## GaAl3PSb3 in R3m, neutral Ga vacancy, 32-atom cell
DFT-r2SCAN results
mean outward shift of the defect site's first shell of neighbours: -0.034 Å
largest shift of a host atom: 0.448 Å

## Ta2VMoC2 in P3m1, #156, Mn_V, 1-in-4 replacement
DFT-r2SCAN results
substitution energy: 1.64 eV

## Mg2Ir2Al(100) surface in Immm, #71, d_slab = 7.8 Å
DFT-PBEsol results
density of states within about 0.2 eV of the Fermi level: 0.676 states/eV per atom

## YRhBi2 in P4/nmm, #129
DFT (LDA) results
density of states within about 0.4 eV of the Fermi level: 0.674 states/eV per atom

## GaGe2Bi, slab model of the (110) surface, ≈8 Å thick, Bi → Sn substitution at the outermost Bi sites
DFT-PBEsol results
calculated band gap: 0.00 eV

## MgHgZn2S4 in I-42m, Cu substituting for Hg, 1 in 4
DFT-r2SCAN results
remark: doubtful: the moment doesn't fit the electron count, so bands are partly filled on this k-mesh
net spin moment of the cell: 0.833 μB
largest spin moment on one atom: 0.351 μB

## Mg3RhAg in Cmcm, #63, neutral C_i, supercell size: 30 atoms, reference: pure elements
DFT-PBEsol results
defect formation energy: 1.67 eV

## Zr3Ni4Si2(10-10) surface in P-62m, #189, d_slab = 21.8 Å
vdW-DF3-opt1 results
remark: doubtful: it includes the strain energy of another functional's geometry
surface energy: 2.42 J/m2

## Pb4SnS2Se3 in R-3m, (11-20) surface, 4.2 Å film
DFT-PBEsol results
surface energy: 0.26 J/m2

## Sc5Al3N8 in P4mm, #99, neutral V_Al (site 2 of 2), 32 atoms/cell
r2SCAN+SOC results
remark: doubtful: the moment doesn't fit the electron count, so bands are partly filled on this k-mesh
net spin moment of the cell: 2.48 μB
largest spin moment on one atom: 0.491 μB
largest orbital moment on one atom, in size: 0.001 μB

## In3Ga4AsSb6 in Cm, #8, neutral In_Sb (site 1 of 6), 42 atoms/cell
DFT-PBEsol results
mean outward shift of the defect site's first shell of neighbours: -0.028 Å
largest shift of a host atom: 0.100 Å

## CoPt3, (111) film, about 11 Å thick
DFT-r2SCAN results
net moment: 0.77 μB/atom

## Li2YLuS4 in I-4m2
DFT-r2SCAN results
hole mass (harmonic mean over directions): 0.594 m_e
shear modulus (Hill average): 41.75 GPa
Young's modulus (Hill average): 101.6 GPa
highest zone-centre vibration of the computed cell: 305.5 cm⁻¹
energy of mixing from LiLuS2 and LiYS2 in the I41/amd structure: 2.238 meV/atom
Poisson's ratio (Hill average): 0.217

## UPTe in I4/mmm, #139, neutral V_P, 30 atoms/cell
DFT-HSE06 results
density of states within about 0.4 eV of the Fermi level: 0.247 states/eV per atom
spin polarisation near the Fermi level: 23.91 %
net spin moment of the cell: 19.9 μB
largest spin moment on one atom: 1.858 μB

## ScAu2Zn2Ga in P-3m1, (11-20) surface, 4.5 Å film
DFT-PBEsol results
density of states within about 0.2 eV of the Fermi level: 0.463 states/eV per atom

## Ba5Ag3 in Fmmm, #69
DFT-r2SCAN results
lattice constant a: 12.47 Å
lattice constant b: 12.47 Å
lattice constant c: 17.02 Å

## CaPdIn in P31m, Au substituting for Pd (next to 3 Ca and 6 In), 1 in 9
DFT (LDA) results
density of states within about 0.4 eV of the Fermi level: 0.489 states/eV per atom

## U2SbN2 in I4/mmm
DFT-HSE06 results
net moment: 0.61 μB/atom

## Li2TlAlS4 in C2
DFT-HSE06 results
calculated band gap: 3.18 eV

## ZrSnGeSiO8 in P1
DFT-r2SCAN results
mean electron mass: 0.83 m_e

## MgGa in Cmcm, Pb substituting for Mg, 1 in 12
DFT-PBEsol results
density of states within about 0.4 eV of the Fermi level: 0.326 states/eV per atom

## TiVO4 in I4_1md, #109
DFT-HSE06 results
remark: doubtful: it includes the strain energy of another functional's geometry
energy of formation: -2.90 eV/atom

## MnFe2ZnN in P4/mmm, #123
optB86b-vdW+SOC results
density of states within about 0.4 eV of the Fermi level: 1.082 states/eV per atom
largest spin moment on one atom: 2.646 μB
largest orbital moment on one atom, in size: 0.035 μB

## LaAuIn5 in P4/mmm, #123, neutral In_La, 28 atoms/cell
DFT-PBEsol results
density of states within about 0.4 eV of the Fermi level: 0.453 states/eV per atom